Calculated properties

Al2O3/cation-terminated In0.5Ga0.5As(001), O atom (bonded to 3 Al at 1.77 to 1.92 Å; 5.5 Å from the defect's centre; 5.2 Å into the amorphous Al2O3 from the interface) at an O vacancy (charge 0; 5.8 Å into the amorphous Al2O3 from the interface) in a stack / PBEsol ΔSCF on HSE06 geometries (remark: atoms' shifts narrowly missed their lab check; one small model of the interface; the alloy is an ordered stand-in) / final-state term in ΔE_B(O 1s), taking the interior mean of the defect-free amorphous Al2O3 as zero: -0.18 eV
amorphous InGaZnO4 of low density (4.75 g/cm³), O atom (neighbours Ga at 1.93 Å (which has 5 O), In at 2.09 Å (5 O), In at 2.11 Å (6 O), In at 2.16 Å (6 O); 3.86 Å from the defect) at interstitial H (charge -1; as H on metal; nearest metals In at 1.9 Å, Zn at 1.9 Å, In at 2.3 Å, Ga at 3.1 Å and In at 3.3 Å) / HSE06 ΔSCF on r2SCAN geometries (remark: not checked against measurements; a learned potential made the glass; usually not the lowest form at this charge; includes a lasting rearrangement of the glass; without the cell's charged background, about 0.2 eV higher per unit of positive charge) / XPS chemical shift ΔE_b of the O 1s level relative to its mean in the defect-free film: -0.68 eV
polar o-Hf0.75Zr0.25O2 with 6.25% of the cations replaced by Sr and 3.12% of the O sites left vacant as compensation, no applied stress, one SQS realization with cell contents Hf23Zr7Sr2O62 / HSE (remark: not checked against measurements) / orientationally averaged ε_∞: 4.37
the first intermediate in the aqueous cleavage of the Si-O bond of Si(OH)F2-OSiH3 (a cluster model of SiO2) by HF2⁻, 6 further explicit waters, etchant at 1 mol/L, associative path; at this point: adduct / ωB97M-V/SMD//B3LYP-D4 / WBI(Si–O_leaving): 0.65 / partial charge on the central Si from IAO population analysis: 1.99 e / IAO charge on the leaving O: -1.01 e